According to r2SCAN+rVV10, the francium palladium arsenide Fr$_{2}$PdAs$_{2}$ [Cmcm, No. 63] has an average Bader charge of Fr of 0.73 e, an average Bader charge of Pd of -0.28 e and an average Bader charge of As of -0.59 e. At the r2SCAN+rVV10 level, the potassium thallium gallium bromide K$_{2}$TlGaBr$_{4}$ [P2/m, No. 10] shows an average Bader charge of K of 0.83 e, an average Bader charge of Tl of 0.66 e, an average Bader charge of Ga of 0.68 e and an average Bader charge of Br of -0.75 e. At the r2SCAN+U level, BaLuCuFeO$_{5}$ [P4mm, No. 99] shows an average Bader charge of Ba of 1.57 e, an average Bader charge of Lu of 2.23 e, an average Bader charge of Cu of 1.10 e, an average Bader charge of Fe of 1.79 e and an average Bader charge of O of -1.34 e. According to r2SCAN+rVV10, Sr$_{2}$GaGeP [P2$_{1}$/m, No. 11] has an average Bader charge of Sr of 1.42 e, an average Bader charge of Ga of 0.06 e, an average Bader charge of Ge of -1.26 e and an average Bader charge of P of -1.63 e. At the r2SCAN level, Sc2Pt9Bi [P4/mmm] shows an average Bader charge of Sc of 1.73 e, an average Bader charge of Pt of -0.50 e and an average Bader charge of Bi of 1.03 e. According to r2SCAN, the Ca-Mg-Au-Sn compound CaMgAu$_{4}$Sn$_{2}$ [R-3m, No. 166] has an average Bader charge of Ca of 1.44 e, an average Bader charge of Mg of 1.64 e, an average Bader charge of Au of -0.99 e and an average Bader charge of Sn of 0.45 e. According to r2SCAN, the Ba-La-Ag compound BaLa$_{5}$Ag$_{6}$ [Cmmm, No. 65] has an average Bader charge of Ba of 1.08 e, an average Bader charge of La of 1.33 e and an average Bader charge of Ag of -1.29 e. According to r2SCAN+rVV10, the magnesium indium iodide MgIn$_{2}$I$_{6}$ [R3, No. 146] has an average Bader charge of Mg of 1.68 e, an average Bader charge of In of 0.94 e and an average Bader charge of I of -0.59 e. At the r2SCAN level, Mg3AgIn12 [P4/mmm] shows an average Bader charge of Mg of 1.44 e, an average Bader charge of Ag of -0.22 e and an average Bader charge of In of -0.34 e. According to r2SCAN, the Sr-Y-In compound SrY$_{3}$In$_{4}$ [P4/mmm, No. 123] has an average Bader charge of Sr of 1.23 e, an average Bader charge of Y of 1.43 e and an average Bader charge of In of -1.38 e. At the r2SCAN level, NaBeH3 [P21/c] shows an average Bader charge of Na of 0.87 e, an average Bader charge of Be of 1.63 e and an average Bader charge of H of -0.83 e. At the r2SCAN+rVV10 level, KAmPo$_{2}$ [R-3m, No. 166] shows an average Bader charge of K of 0.78 e, an average Bader charge of Am of 1.41 e and an average Bader charge of Po of -1.10 e. At the r2SCAN level, MgCrIr2 [P4/mmm] shows an average Bader charge of Mg of 1.61 e, an average Bader charge of Cr of 1.13 e and an average Bader charge of Ir of -1.37 e. At the r2SCAN level, the Pd-Pt compound Pd$_{5}$Pt$_{3}$ [R-3m, No. 166] shows an average Bader charge of Pd of 0.09 e and an average Bader charge of Pt of -0.15 e. At the r2SCAN+rVV10 level, the indium selenide In$_{2}$Se [C2/m, No. 12] shows an average Bader charge of In of 0.45 e and an average Bader charge of Se of -0.90 e. At the r2SCAN level, CaCO$_{3}$ [P321, No. 150] shows an average Bader charge of Ca of 1.67 e, an average Bader charge of C of 2.37 e and an average Bader charge of O of -1.35 e. At the r2SCAN+rVV10 level, CdSb-type ZnSb shows an average Bader charge of Zn of 0.30 e and an average Bader charge of Sb of -0.30 e. According to r2SCAN+rVV10, Pb2 S6 Tl3 U1 [C2/m] has an average Bader charge of Tl of 0.61 e, an average Bader charge of Pb of 1.07 e, an average Bader charge of U of 2.13 e and an average Bader charge of S of -1.02 e. At the r2SCAN+rVV10 level, AcSbS$_{3}$ [P2$_{1}$/m, No. 11] shows an average Bader charge of Ac of 2.13 e, an average Bader charge of Sb of 1.13 e and an average Bader charge of S of -1.09 e. At the r2SCAN level, the Y-Ni-Sn compound Y$_{2}$Ni$_{2}$Sn [P4/mbm, No. 127] shows an average Bader charge of Y of 1.58 e, an average Bader charge of Ni of -1.11 e and an average Bader charge of Sn of -0.93 e. According to r2SCAN, the strontium rhodium tin germanide Sr$_{2}$Rh$_{4}$Sn$_{3}$Ge [P-4m2, No. 115] has an average Bader charge of Sr of 1.41 e, an average Bader charge of Rh of -0.90 e, an average Bader charge of Sn of 0.27 e and an average Bader charge of Ge of -0.02 e. At the r2SCAN+rVV10 level, the potassium zinc tin arsenide K$_{2}$Zn$_{3}$SnAs$_{4}$ [Cm, No. 8] shows an average Bader charge of K of 0.77 e, an average Bader charge of Zn of 0.54 e, an average Bader charge of Sn of 0.77 e and an average Bader charge of As of -0.98 e. At the r2SCAN level, the potassium europium vanadium oxide KEuVO$_{4}$ [Cmcm, No. 63] shows an average Bader charge of K of 0.84 e, an average Bader charge of Eu of 1.75 e, an average Bader charge of V of 2.19 e and an average Bader charge of O of -1.20 e. At the r2SCAN level, the Nb-V-Rh compound Nb$_{4}$V$_{3}$Rh [P4/mmm, No. 123] shows an average Bader charge of Nb of 0.23 e, an average Bader charge of V of 0.23 e and an average Bader charge of Rh of -1.62 e. According to r2SCAN, Tb(CH$_{3}$ON)$_{2}$(HCO$_{2}$)$_{3}$ [C2, No. 5] has an average Bader charge of N of -1.33 e, an average Bader charge of H of 0.26 e, an average Bader charge of Tb of 2.34 e, an average Bader charge of C of 1.66 e and an average Bader charge of O of -1.29 e. According to r2SCAN, the V-W-Cr compound V$_{3}$WCr [C2/m, No. 12] has an average Bader charge of V of 0.28 e, an average Bader charge of W of -0.67 e and an average Bader charge of Cr of -0.18 e. At the r2SCAN+U level, the sodium copper iron oxide Na$_{4}$Cu$_{3}$FeO$_{8}$ [R-3m, No. 166] shows an average Bader charge of Na of 0.86 e, an average Bader charge of Cu of 1.37 e, an average Bader charge of Fe of 1.88 e and an average Bader charge of O of -1.18 e. According to r2SCAN, Ag2SbAsS4 [Imma] has an average Bader charge of Ag of 0.50 e, an average Bader charge of Sb of 1.26 e, an average Bader charge of As of 0.87 e and an average Bader charge of S of -0.78 e. At the r2SCAN level, the Ca-Y-Pd compound Ca$_{2}$Y$_{2}$Pd$_{3}$ [R-3m, No. 166] shows an average Bader charge of Ca of 1.27 e, an average Bader charge of Y of 1.58 e and an average Bader charge of Pd of -1.90 e. According to r2SCAN, Sc6CuIn2 [P-62m] has an average Bader charge of Sc of 1.25 e, an average Bader charge of Cu of -2.90 e and an average Bader charge of In of -2.31 e. At the r2SCAN+U+rVV10 level, C$_{9}$H$_{10}$CoO$_{9}$ [P-1, No. 2] shows an average Bader charge of Co of 1.48 e, an average Bader charge of H of 0.48 e, an average Bader charge of C of 0.57 e and an average Bader charge of O of -1.26 e. At the r2SCAN level, the strontium platinum germanide SrPtGe [I4$_{1}$md, No. 109] shows an average Bader charge of Sr of 1.43 e, an average Bader charge of Pt of -1.27 e and an average Bader charge of Ge of -0.15 e.